Calculated properties

According to r2SCAN, CdBi2O [P2/m] (wavelength: 633, thickness: 10) has an imaginary part of the interband dielectric function averaged over 800–2500 nm of 49.4. According to G₀W₀@r²SCAN, ScGeSe₃ [P3̄1m] (start: r²SCAN, carriers: holes) has a G0W0 hole effective mass along the lightest direction of 0.78 m₀, a G₀W₀ quasiparticle hole mass in the direction of largest mass of 1.72 m₀, an assured hole density-of-states effective mass (G0W0) of 1.06 m₀, a G0W0 Fermi surface complexity factor for holes of 5.7 and an assured G₀W₀ valence-band complexity factor of 1.8. According to LDA, AgRh₂Ir₃Sb₄Te₂Se₆ [P3̄] has a bulk modulus B_0 of 132 GPa. At the HSE06 level, Zn₁₃Sb₈As₂ [C2] shows a computed direct gap E_g^dir of 0.54 eV.